First-principles data

- orthorhombic Al5GaFe6 (Cmmm), no spin: vdW-DF-C09 (remark: doubtful: it includes the strain energy of another functional's geometry) energy difference E − E(FM start) 29.75 meV per Fe atom